According to LC-ωPBE-D3(BJ)/SMD//B3LYP-D4, the aqueous cleavage of the Ti-N bond of Ti(OH)3-NHTi(OH)3 (a cluster model of the oxidised surface of a nitride of Ti) by oxalic acid (with 3 extra explicit water molecules and 1 M etchant, route where the new group first attaches to the metal) (remark: this method missed its lab check; includes the metal's uptake of water; the metal may hold too few waters; forms with a further bridge, which can be much lower, were left out) has a G(reactant complex) − G(separated reactants) at 25 °C of -53.6 kJ/mol, a ΔG_TS1 relative to the sum of the isolated reactants (Ti–O bond making, T = 25 °C) of -37.3 kJ/mol, a free energy of intermediate 1 (bond not yet cleaved, new ligand other than water bound to the metal) at 25 °C with respect to the separated reactants of -61.5 kJ/mol, a relative free energy of TS2 at 25 °C (Ti-O bond formation, separated reactants taken as zero) of -29.4 kJ/mol and a G(TS3, Ti-N breaking) − ΣG(isolated reactants) at 25 °C of -52.5 kJ/mol.